Simulation summary

Compound & System & Method & Remark & φ (uncoated substrate) [eV] \\
\hline
clean Ir(111) single-crystal surface & ordered monolayer of the alcohol C12H26O (R-OH → RO* + ½ H2, R = dodecyl), 3.93 molecules per square nanometre, with 1 in the computational cell & r²SCAN+rVV10 on rev-vdW-DF2 geometries & not checked against measurements & 5.63 \\
clean Al(111) single-crystal surface & ordered monolayer of the thiol C2H6S (R-SH → RS* + ½ H2, R = ethyl), 3.63 molecules per square nanometre, with 1 in the computational cell & BEEF-vdW on rev-vdW-DF2 geometries & not checked against measurements & 4.29 \\